Simulation summary

When the (001) surface of inverse spinel NiFe2O4 [Imma] is calculated with r2SCAN+U (remark: may be polar), the surface energy σ is 1.55 J/m2. We ran DFT-r2SCAN on the LaRh3PtB(20-21) surface [P6/mmm] and found that its surface energy σ is 1.73 J/m2. When the Co3InC(100) surface [Pm-3m] is calculated with DFT-r2SCAN, the surface energy σ is 1.74 J/m2. When the (321) surface of BaNi2Zn9 [I41/amd] (no spin) is calculated with DFT-r2SCAN, the surface energy σ is 1.09 J/m2. We ran DFT-r2SCAN on the (010) surface of K2NaAlP2 [Ibam] and found that its surface energy σ is 0.19 J/m2. We ran DFT-r2SCAN on the RbCu2S3(131) surface [Cmcm] and found that its surface energy σ is 0.25 J/m2. When the Hf3Se4(12-31) surface [P63/m] is calculated with DFT-r2SCAN, the surface energy σ is 0.79 J/m2. We ran DFT-r2SCAN on the (111) surface of pyrochlore La2Hf2O7 [Fd-3m] and found that its surface energy σ is 1.20 J/m2. When the RbLiZn3O4(20-1) surface [Cm] is calculated with DFT-r2SCAN (remark: may be polar), the surface energy σ is 0.61 J/m2. When the LaMg2Ni(130) surface [Cmcm] (no spin) is calculated with r2SCAN+rVV10, the surface energy σ is 1.08 J/m2. We ran DFT-r2SCAN on the α-molybdenum digermanide(102) surface and found that its surface energy σ is 1.62 J/m2. When the HfZr3Se6(001) surface [C2/m] is calculated with DFT-r2SCAN, the surface energy σ is 0.52 J/m2. We ran DFT-r2SCAN on the Ti6Fe7Al16(100) surface [Fm-3m] and found that its surface energy σ is 1.94 J/m2. When the spinel disodium tungstate(310) surface is calculated with DFT-r2SCAN, the surface energy σ is 0.60 J/m2. When the (001) surface of Mn2CoSi [I-4m2] is calculated with DFT-r2SCAN, the surface energy σ is 1.96 J/m2. When a (010)-oriented surface of strontium tetraborate (SrB4O7) [Pmn21] is calculated with DFT-r2SCAN, the surface energy σ is 0.91 J/m2. When the TbRhO3(301) surface [Pnma] is calculated with r2SCAN+U (remark: may be polar), the surface energy σ is 1.95 J/m2. When the L12 Ni3Ge(110) surface is calculated with DFT-r2SCAN, the surface energy σ is 2.15 J/m2. When the Na2SrSiS4(110) surface [I-42m] is calculated with DFT-r2SCAN, the surface energy σ is 0.38 J/m2. We ran DFT-r2SCAN on the (011) surface of MgCoGa [Imma] and found that its surface energy σ is 1.26 J/m2. When the Co5Ir3(20-1) surface [C2/c] is calculated with DFT-r2SCAN, the surface energy σ is 2.20 J/m2. When the (210) surface of YPtSb [F-43m] is calculated with DFT-PBEsol, the surface energy σ is 1.40 J/m2. When the Ti5TaOs4(10-17) surface [R-3m] is calculated with DFT-r2SCAN, the surface energy σ is 2.95 J/m2. When the (100) surface of A15 Ti3Ir [Pm-3n] is calculated with DFT-PBEsol, the surface energy σ is 2.34 J/m2. We ran DFT-r2SCAN on the Sc5Se2(31-1) surface [C2/c] and found that its surface energy σ is 1.12 J/m2. We ran DFT-r2SCAN on the (201) surface of YCu4Al [Cmmm] and found that its surface energy σ is 1.64 J/m2. When the (010) surface of Y3Rh [Pnma] is calculated with DFT-r2SCAN, the surface energy σ is 1.04 J/m2. When the Cu2MgGeTe4(001) surface [I-42m] is calculated with DFT-r2SCAN (remark: may be polar), the surface energy σ is 0.77 J/m2. When the MnFeGe2(001) surface [P21] is calculated with DFT-r2SCAN, the surface energy σ is 1.03 J/m2. When the Sb2C4O5F12(130) surface [C2/c] is calculated with r2SCAN+D4, the surface energy σ is 0.07 J/m2. We ran DFT-r2SCAN on the (102) surface of chalcopyrite AgInS2 [I-42d] and found that its surface energy σ is 0.49 J/m2. We ran DFT-PBEsol on the TaFeGe(013) surface [Pnma] (no spin) and found that its surface energy σ is 2.42 J/m2.